Calculated properties

| formula | symmetry | method | remark | maximum zone-center phonon frequency (no LO-TO splitting) [cm-1] |
|---|---|---|---|---|
| CuZnAlBi2 | Pmmm | PBE+D3(BJ) | without LO-TO splitting | 241 |